{"formula": "second Si–N cleavage intermediate of SiF3-NHSi(NH2)3 (SiN_x cluster model) in water with HF2⁻ as the attacking species", "case": "3 further explicit waters, etchant at 1 mol/L, associative path; at this point: adduct", "xc": "ωB97M-V/SMD//B3LYP-D4", "Si–N(leaving group) Wiberg bond index": 0.56, "IAO charge on the central Si atom [e]": 1.95, "IAO partial charge of the leaving nitrogen atom [e]": -1.17}
{"formula": "an O vacancy near the interface of orthorhombic HfO2(100) on amorphous SiO2", "case": "1.8 Å into the orthorhombic HfO2 from interface 1, at a site bonded to 3 Hf", "xc": "HISS", "remark": "one site in one model; the same calculation in HSE06 missed its lab check", "thermodynamic transition level (0/-2) with respect to the valence band maximum of orthorhombic HfO2 [eV]": 5.78}